## TlScO<sub>2</sub>(OH)<sub>2</sub> (Pm)
r2SCAN+rVV10 results
ΔH<sub>f</sub>: -1.83 eV/atom

## Ba<sub>2</sub>Ca<sub>13</sub>Pt<sub>6</sub>In<sub>3</sub> (C2/m)
PBEsol results
ΔH<sub>f</sub>: -0.66 eV/atom